Computed values

HfSn3O8 [Immm, no. 71] | rSCAN | theoretical energy band gap: 2.48 eV
Mg2CdZn3O6 [P3m1, no. 156] | HSE06@PBE | theoretical largest spacing between adjacent energy levels near the Fermi level: 1.952 eV | theoretical ε(lowest unoccupied) − ε(highest occupied): 1.952 eV
Co2NiSi6 [P-3m1, no. 164], (11-20) slab, thickness t = 5.7 Å | PBEsol | WF: 4.91 eV
TiOHCl [Pmm2, no. 25] | r2SCAN | electronic DOS in a window of about ±0.4 eV centered on the Fermi energy: 0.199 states/eV per atom | spin polarization near EF: 56.33 % | maximum spin magnetic moment on a single atom: 1.537 Bohr magnetons
Al4Se3S [P3m1, no. 156], Cl_S center, 1 in every 4 substituted | HSE03 | theoretical largest spacing between adjacent energy levels near the Fermi level: 0.711 eV | theoretical ε(lowest unoccupied) − ε(highest occupied): 0.000 eV
HfSiC2 [P3m1, no. 156], (11-20) slab, thickness t = 8.3 Å | r2SCAN | theoretical minimum direct band gap: 1.383 eV
Sb2SeTe2 [Pm, no. 6], 2D sheet, 1L | LDA (remark: doubtful) | electron affinity: 4.71 eV
HfZrO4 [P2_1/m, no. 11], (010) slab, thickness t = 3.6 Å | HSE06@PBE | ionisation energy: 7.39 eV
ZrSiC2 [P6_3mc, no. 186], V_C× center (3-fold site), 32 atoms/cell | PBEsol (remark: doubtful: the moment doesn't fit the electron count, so bands are partly filled on this k-mesh) | theoretical ε(lowest unoccupied) − ε(highest occupied): 0.000 eV
ScVSi2S2 [P4mm] | SevenNet-0 (machine-learned potential) (remark: doubtful: it relaxed to a cell whose proportions differ from the given one's by over 8%) | atomic volume: 16.4 A^3/atom
PbSb2O6 [P-31m] | PBEsol (remark: doubtful: it includes the strain energy of another functional's geometry) | formation energy per atom: -1.41 eV atom⁻¹
InGa2P3 [P3m1], (11-20) surface, 5.9 Å film | PBEsol+D3 | electron affinity: 4.93 eV